DFT results

Q: What does DFT-r2SCAN give for Al substituting for Cd (next to 4 Br and 2 S) in CdSbS2Br (C2/m) (1 in 6)?
A: The substitution energy is 0.12 eV.

Q: What does DFT-PBEsol give for the zinc blende SnGe(110) surface (H-terminated 4.4 Å slab) (remark: doubtful: it includes the strain energy of another functional's geometry)?
A: The surface energy referenced to the bulk and molecular H2 is 0.295 J/m2.

Task: estimate the DFT-r2SCAN result for the Al2AsN(010) surface (Cm, no. 8) (8.9 Å thick).
Answer: ionisation energy 4.58 eV

Task: estimate the DFT-PBE result for the (100) surface of Fe3Co2Ni (Cmmm) (7.6 Å film).
Answer: near-Fermi-level density of states (DOS, window half-width ≈ 0.2 eV) 0.902 states/eV per atom, electron spin polarization in an energy window around E_F -69.23 % and largest local spin magnetic moment μ_spin 3.009 μB